Computed values

We ran r²SCAN+D3(BJ) on tetragonal TeV2 (No. 129) and found that its volume per atom is 17.8 Å3/atom.
We ran vdW-DF on AgNCO (R-3) (at 4 GPa) and found that its calculated energy gap is 3.13 eV.
We ran DFT-r2SCAN on SrPdAgGe2 (F222) and found that its density of states N(E) averaged over approximately EF ± 0.4 eV is 0.424 states/eV per atom.
We ran MS2 on L12 TiIr3 (Pm-3m) (+2% biaxial strain in the (111) plane, other dimensions held) and found that its density of states N(E) averaged over approximately EF ± 0.2 eV is 0.697 states/eV per atom, its average electron speed at the Fermi level is 4.577 10⁵ m/s, its total energy per atom referenced to zero strain is 28.15 meV atom⁻¹ and its mean in-plane stress (negative in compression) is 14.95 GPa.
We ran DFT-r2SCAN on monoclinic AsCu3Se2Te2 (No. 5) (+1% uniaxial strain parallel to [001]) and found that its a is 12.77 Å, its lattice constant b is 5.755 Å, its c lattice constant is 5.836 Å, its calculated density is 5.890 g/cm³, its ⟨dNN⟩ is 2.438 Å and its minimum first-shell distance around As is 2.498 Å.
We ran MACE-MPA-0+D3(BJ) (machine-learned potential) on rhombohedral AsPS6Sr2 (No. 146) and found that its frequency of the lowest Γ-point optical mode (negative values denote imaginary frequencies) is 47.91 1/cm.
We ran HISS on monoclinic Al4N3P (No. 8) and found that its volume per atom is 12.4 Å3/atom.
We ran DFT-r2SCAN on trigonal As4Ga3In (No. 156) and found that its frequency of the lowest Γ-point optical mode (negative values denote imaginary frequencies) is 42.01 1/cm, its Tr(κL)/3 at room temperature is 19.84 W/(m K), its lattice thermal conductivity perpendicular to the c axis at room temperature is 22.08 W/(m K), its c-axis lattice thermal conductivity at room temperature is 15.38 W/(m K) and its direction-averaged lattice contribution to the thermal conductivity at room temperature with every element isotopically pure is 20.11 W/(m K).